First-principles data

polar orthorhombic (Pca21) ZrO2 with Ba on 3.12% of the cation sites and compensating vacancies on 1.56% of the O sites, (001) film at 0% biaxial strain, one quasi-random Zr31BaO63 cell by r2SCAN+rVV10 (remark: not checked against measurements) → mean strain-clamped static permittivity, electronic plus ionic 25.3, ε_zz^S (static, z along the film normal) 27.7, average high-frequency dielectric constant ε_∞ 5.03, long-axis (a) static dielectric constant, strain-clamped 21.9, ε_22^S (static) 26.4, polar-axis (c) static dielectric constant, strain-clamped 27.7
amorphous InGaZnO₄, Ga atom (bonded to 4 O; 3.19 Å from the defect) at an O vacancy holding one H (charge +1; as H on metal; the missing O was bonded to 1 In, 1 Ga and 1 Zn; nearest metals Ga at 2.0 Å, In at 2.3 Å, Zn at 2.5 Å, Ga at 2.8 Å and Ga at 3.2 Å) by HSE06 on r2SCAN geometries (remark: such values missed their lab check; a learned potential made the glass) → ⁷¹Ga C_Q -20.3 MHz
RuF adsorbed on the Ru (0001) facet by r2SCAN+rVV10//rev-vdW-DF2 (remark: the same calculation in rev-vdW-DF2 missed its lab check) → formation energy, ΔE_form, using solid Ru, HF gas and H₂ gas as references 0.18 eV
the reaction RhCl(PF3)2* + AlH3* → Rh(PF3)2* + AlH3Cl* on Rh(111) by harmonic transition-state theory on RPBE//rev-vdW-DF2 → base-10 logarithm of the per-site forward rate constant in s⁻¹ at 200 °C and unit coverages 9.2, base-10 logarithm of the per-site forward rate constant in s⁻¹ at 300 °C and unit coverages 9.7, base-10 logarithm of the per-site forward rate constant in s⁻¹ at 400 °C and unit coverages 10.1, base-10 logarithm of the per-site reverse rate constant in s⁻¹ at 300 °C and unit coverages -1.7